Compound  Space group  System  Theory  Computed lowest direct bandgap [eV]
ordered Hf0.25Zr0.75O2  Cmmm  -  LDA  3.269
CsLiPb2Br6 (cesium lithium lead bromide)  P4/mmm  -  PBEsol  1.500
ordered Sn0.0625Si0.4375Ge0.5  Cm  +1.2% (100) biaxial strain  PBE  0.238
LiNaClBr  R3m  -  GW (G₀W₀@PBE)  6.998